| Formula | Functional | Remark | Result |
|---|---|---|---|
| rhombohedral BaTiF6(11-20) contacted by cubic CoSi2(111) | r2SCAN+rVV10 with HSE06 band edges | this method failed a lab check: a barrier's change between two metals on one substrate | n-type barrier height 0.626 eV; p-type barrier height 6.01 eV |
| HfSiS contact to ML WSe2 | r2SCAN+rVV10 with HSE06 band edges | this method failed a lab check: a barrier's change between two contacts, against spectra | n-type barrier height 1.24 eV; p-type barrier height 0.509 eV |
| monolayer WSi2N4 on Rh(100) | r2SCAN+rVV10 with HSE06 band edges | this method failed a lab check: a barrier's change between two contacts, against spectra | n-type barrier height 1.03 eV; p-type barrier height 1.66 eV |
| orthorhombic CaTiO3(010) contacted by orthorhombic ZrPtGe(100) | r2SCAN+rVV10 with HSE06 band edges | this method failed a lab check: a barrier's change between two metals on one substrate | n-type barrier height 0.272 eV; p-type barrier height 3.65 eV |
| Fm-3m Al(100) on P-3m1 CaI2(0001), fit 2 | r2SCAN+rVV10 with HSE06 band edges | this method failed a lab check: a barrier's change between two metals on one substrate | n-type barrier height 1.61 eV; p-type barrier height 2.67 eV |
| tetragonal CaMoO4(112) contacted by fcc Au(111) | r2SCAN+rVV10 with HSE06 band edges | this method failed a lab check: a barrier's change between two metals on one substrate | n-type barrier height 1.35 eV; p-type barrier height 3.47 eV |
| P-3m1 NiTe2(0001) on P-3m1 MgBr2(0001) | r2SCAN+rVV10 with HSE06 band edges | this method failed a lab check: a barrier's change between two metals on one substrate | n-type barrier height 2.08 eV; p-type barrier height 3.38 eV |
| Im-3m W(110) on C2/c SrAl4O7(001) | r2SCAN+rVV10 with HSE06 band edges | this method failed a lab check: a barrier's change between two metals on one substrate | n-type barrier height 1.45 eV; p-type barrier height 4.14 eV |
| P63/mmc Cd(0001) on Pna21 MgSiN2(010) | r2SCAN+rVV10 with HSE06 band edges | this method failed a lab check: a barrier's change between two metals on one substrate | n-type barrier height 2.66 eV; p-type barrier height 2.93 eV |
| hexagonal AlN(0001)A contacted by hexagonal Pm(0001), fit 2 | r2SCAN+rVV10 with HSE06 band edges | this method failed a lab check: a barrier's change between two metals on one substrate; 4f levels left out | n-type barrier height 2.99 eV; p-type barrier height 2.65 eV |
| hexagonal GaN(10-10) contacted by rhombohedral Ti5Al2C3(0001) | r2SCAN+rVV10 with HSE06 band edges | this method failed a lab check: a barrier's change between two metals on one substrate | n-type barrier height 0.774 eV; p-type barrier height 2.43 eV |
| Al3Sc(111) on AlF3(01−12) (rhombohedral trifluoride structure) | r2SCAN+rVV10 with HSE06 band edges | - | n-type barrier height 2.33 eV |
| trigonal GaAsO4(0001) contacted by tetragonal CuAl2(110) | r2SCAN+rVV10 with HSE06 band edges | this method failed a lab check: a barrier's change between two metals on one substrate | n-type barrier height 0.369 eV; p-type barrier height 4.94 eV |
| Cmcm Pd3Te2(010) on F-43m NbFeSb(110) | r2SCAN+rVV10 with HSE06 band edges | this method failed a lab check: a barrier's change between two metals on one substrate | n-type barrier height 0.457 eV; p-type barrier height 0.799 eV |
| RuO2(110) contact to ML HfSe2 | r2SCAN+rVV10 with HSE06 band edges | this method failed a lab check: a barrier's change between two contacts, against spectra | n-type barrier height 0.743 eV; p-type barrier height 0.393 eV |
| Y(0001) contact to ML MoSSe (S side down) | r2SCAN+rVV10 with HSE06 band edges | the sheet didn't stay whole; this method failed a lab check: a barrier's change between two contacts, against spectra | n-type barrier height 0.522 eV; p-type barrier height 1.42 eV |
| CuZn(110) contact to ML WS2 | r2SCAN+rVV10 with HSE06 band edges | this method failed a lab check: a barrier's change between two contacts, against spectra | n-type barrier height 0.533 eV; p-type barrier height 1.53 eV |
| cubic ZnS(110) contacted by cubic MgAg(110) | r2SCAN+rVV10 with HSE06 band edges | this method failed a lab check: a barrier's change between two metals on one substrate | n-type barrier height 1.24 eV; p-type barrier height 2.16 eV |
| Sr5Ge3/Ge(110) interface | r2SCAN with HSE06 band edges | - | n-type barrier height 0.557 eV; p-type barrier height 0.0955 eV |
| NiSi/InP(110) interface | r2SCAN with HSE06 band edges | this method failed a lab check: a barrier's change between two contacts on one III–V crystal; this method failed a lab check: a barrier's change between two nitrides or other such compounds on Si or Ge | n-type barrier height 0.239 eV; p-type barrier height 1.10 eV |
| Cu on ZnTe(001) | r2SCAN with HSE06 band edges | this method failed a lab check: a barrier's change between two contacts on one III–V crystal; this method failed a lab check: a barrier's change between two nitrides or other such compounds on Si or Ge | n-type barrier height 1.02 eV; p-type barrier height 0.934 eV |
| Pm-3m VRh3(100) on P63mc GaN(11-20) | r2SCAN+rVV10 with HSE06 band edges | this method failed a lab check: a barrier's change between two metals on one substrate | n-type barrier height 1.06 eV; p-type barrier height 2.14 eV |
| TiS2 contact to ML MoS2 | r2SCAN+rVV10 with HSE06 band edges | this method failed a lab check: a barrier's change between two contacts, against spectra | n-type barrier height 1.59 eV; p-type barrier height 0.487 eV |
| P63/mmc Ti(0001) on P-31m BaSb2O6(10-11) | r2SCAN+rVV10 with HSE06 band edges | this method failed a lab check: a barrier's change between two metals on one substrate | n-type barrier height 0.741 eV; p-type barrier height 4.12 eV |
| Pmmn Ag3Sn(100) on R-3c InF3(01-12) | r2SCAN+rVV10 with HSE06 band edges | this method failed a lab check: a barrier's change between two metals on one substrate | n-type barrier height 0.994 eV; p-type barrier height 5.44 eV |
| I4/mmm ZrAl3(001) on Pm-3m BaSnO3(100) | r2SCAN+rVV10 with HSE06 band edges | this method failed a lab check: a barrier's change between two metals on one substrate | n-type barrier height -1.29 eV; p-type barrier height 3.87 eV |
| rhombohedral LaAlO3(11-20) contacted by cementite-type Cr3C(011) | r2SCAN+rVV10 with HSE06 band edges | this method failed a lab check: a barrier's change between two metals on one substrate | n-type barrier height 0.723 eV; p-type barrier height 4.52 eV |
| Pm-3m SmRh(110) on Fm-3m ZrO2(110) | r2SCAN+rVV10 with HSE06 band edges | this method failed a lab check: a barrier's change between two metals on one substrate; 4f levels left out | n-type barrier height 1.42 eV; p-type barrier height 3.57 eV |
| Ni(111) on YAlO3(100) | r2SCAN+rVV10 with HSE06 band edges | - | n-type barrier height 3.34 eV |
| monoclinic HfO2(111) contacted by tetragonal Sn(110) | r2SCAN+rVV10 with HSE06 band edges | this method failed a lab check: a barrier's change between two metals on one substrate | n-type barrier height 1.79 eV; p-type barrier height 3.88 eV |
| P63/mmc Zr3Al3C5(0001) on Fm-3m LiI(100) | r2SCAN+rVV10 with HSE06 band edges | this method failed a lab check: a barrier's change between two metals on one substrate | n-type barrier height 1.46 eV; p-type barrier height 3.50 eV |
| Mo(110) on YPO4(100) (zircon structure) | r2SCAN+rVV10 with HSE06 band edges | - | n-type barrier height 3.34 eV |